Simulation summary

ditin trioxide (space group C2/m) / r2SCAN+rVV10 / second-order elastic constant C11: 42.7 GPa / second-order elastic constant C12: 26.3 GPa / second-order elastic constant C13: 21.8 GPa / second-order elastic constant C22: 223 GPa / second-order elastic constant C23: 20.5 GPa / second-order elastic constant C33: 61.5 GPa
Ac3O4Br (space group Cmcm) / DFT-r2SCAN / cell volume per atom: 23.2 Å³ per atom
Fr2EuAgBr6 (space group Fm-3m) / r2SCAN+rVV10 / occupied Br 4p band center relative to the Fermi level: -1.86 eV
CuGaAl4 (space group C2/m) / DFT-r2SCAN / free-carrier plasma frequency: 9.40 eV / r.m.s. Fermi speed: 12.5 ×10⁵ m/s / λ × ρ0: 7.39 ×10⁻¹⁶ Ω m² / minimum plasma energy ħω_p: 8.81 eV / ωp,max: 10.01 eV / ρλ product along the best axis: 6.62 ×10⁻¹⁶ Ω m²
NaZnCrF6 (space group P-31c) / DFT-HSE06 / calculated band gap: 6.01 eV
Ca4Ag3Ga (space group P4/mmm) / DFT-r2SCAN / DOS at the Fermi level: 0.66 per eV per atom
Pb2Mg(BO3)2 (space group C2/m) / DFT-r2SCAN / average Pb Bader charge: 1.44 e / average Mg Bader charge: 1.78 e / average B Bader charge: 2.40 e / average O Bader charge: -1.58 e
Ca2Rh3PtSb4 (space group P-4m2) / DFT-r2SCAN / imaginary part of the dielectric constant due to interband transitions at 0.5 eV: 55 / imaginary part of the dielectric constant due to interband transitions at 0.75 eV: 44 / imaginary part of the dielectric constant due to interband transitions at 1 eV: 31 / imaginary part of the dielectric constant due to interband transitions at 1.25 eV: 24 / imaginary part of the dielectric constant due to interband transitions at 1.5 eV: 15 / imaginary part of the dielectric constant due to interband transitions at 2 eV: 8.5
Pd6Bi2Te (space group Immm) / DFT-r2SCAN / calculated band gap: 0.00 eV
CsK2I3 (space group Immm) / r2SCAN+rVV10 / energy separation between the two highest valence bands: 0.00 eV
Cs2CdTe2 (space group Ibam) / r2SCAN + spin-orbit coupling / valence-band spin-splitting energy: 0.00 meV / valence-band linear Rashba/Dresselhaus spin-splitting coefficient: 0.00 eV Å / conduction-electron spin splitting: 0.00 meV / spin-splitting parameter α of the conduction band: 0.00 eV Å
RbMnCoAs2 (space group I-4m2) / DFT-HSE06 / calculated Eg (one spin channel): 1.78 eV
PbTcF6 (space group C2/m) / DFT-r2SCAN / F 2p electron count per atom (filled states): 5.6 / DOS-weighted average of E − E_VBM over occupied F 2p states: -4.06 eV
Nb2CoIrSn2 (space group Pm), 119Sn Mössbauer spectrum / DFT-r2SCAN / mean isomer shift δ with respect to CaSnO3 or SnO2: 1.41 mm/s
Rh4SnSi3 (space group Pm) / DFT-r2SCAN / ⟨V_Bader⟩(Rh): 17.3 Å³ / ⟨V_Bader⟩(Sn): 16.1 Å³ / ⟨V_Bader⟩(Si): 11.6 Å³
Sr4PtAu (space group P4/mmm) / DFT-r2SCAN / electronic density of states N(EF) with SO coupling: 0.68 per eV per atom